monoclinic C3H6S (space group P21/c), pressure: 1.5 GPa; mTASK; electron effective mass: 6.83 m_e
Br3F (space group Cmc21); optPBE-vdW; electron effective mass: 0.68 m_e
wurtzite AlN (space group P63mc), +3% shear strain between [1-100] and [11-20]; TM; electron effective mass: 0.30 m_e
monoclinic Ga3Al3Sb2PAs3 (space group Cm); hybrid DFT (HSE06) (remark: doubtful); electron effective mass: 0.24 m_e
orthorhombic Zn4S2SeTe (space group Ama2); DFT (r2SCAN); electron effective mass: 0.16 m_e
trigonal SnHf2S2Se4 (space group P3m1); OFR2; electron effective mass: 0.47 m_e
tetragonal Cs2SCl2Br4 (space group I4/mmm); PBEsol+D3(BJ); electron effective mass: 0.56 m_e
brookite titanium(IV) oxide, shear strain of +1.8% between the [001] and [100] directions; GFN1-xTB (tight binding) (remark: doubtful); electron effective mass: 2.82 m_e [measured: unstrained TiO2 (anatase, I41/amd): electron mass 1 m_e (single crystal)]
monoclinic AgBi3O6 (space group P2/m); MGGAC (remark: doubtful); electron effective mass: 2.20 m_e
hexagonal NaInSbH (space group P63mc); r2SCAN-L; electron effective mass: 0.09 m_e
Li2HgSiSe4 (space group I-42m); WC; electron effective mass: 0.16 m_e
tetragonal Zn5OTe4 (space group I-4); DFT (PBEsol); electron effective mass: 0.07 m_e
tetragonal Ba2AgSbO6 (space group I4/m); HLE17 (remark: doubtful); electron effective mass: 3.06 m_e
monoclinic Ga5P3As2 (space group C2), ε_biax = -2% in the (010) plane; DFT (LDA) (remark: doubtful); electron effective mass: 0.30 m_e
tetragonal Ga4AlAs5 (space group I-4), ε_biax = +0.5% in the (001) plane; DFT (LDA); electron effective mass: 0.05 m_e
triclinic ZnInGaSe3Te (space group P1), uniaxial [100] strain of +1.2%; DFT (PBEsol); electron effective mass: 0.12 m_e
orthorhombic BeHg3Se2Te2 (space group Cmm2); DFT (r2SCAN); electron effective mass: 0.05 m_e
Ba2LaAcO4Cl2 (space group Amm2); TASK (remark: doubtful); electron effective mass: 1.00 m_e
C12H28NiP2Se4 (space group P21/c); DFT (LDA); electron effective mass: 2.16 m_e
orthorhombic SrCu2SiSe4 (space group I222); DFT (LDA); electron effective mass: 0.37 m_e
orthorhombic WMoO4 (space group Amm2); TM (remark: doubtful); electron effective mass: 0.62 m_e
C10H10O4S2 (space group P-1); HSE06+D3; electron effective mass: 1.60 m_e
monoclinic dibismuth tetroxide (space group C2/c); DFT (r2SCAN); electron effective mass: 0.69 m_e
CsZnCoH6 (space group P312), at 3 GPa; DFT (PBEsol); electron effective mass: 0.80 m_e